First-principles data

Calculations on the reaction P-O + HCl → P-Cl + H-O of one molecule with one P-O bond in borophosphosilicate glass with three B and two P to 14 Si (modelled as Si28B6P4O75) (at one 1.57 Å bond picked as typical, with the attacked P bonded to 4 O, and the leaving O to 1 P and 1 Si at an angle of 123° to the bond, with the molecule beside it, before it reacts) with r2SCAN+rVV10 (remark: the glass is a bond-switching model) yield a P–O distance (attacked atom to leaving atom) of 1.56 angstrom, a distance of the molecule's chlorine atom from the attacked phosphorus atom of 4.03 angstrom, an interatomic distance between the reacting molecule's Cl and the migrating H of 1.34 angstrom and a distance between the leaving O and the transferred H of 3.58 angstrom.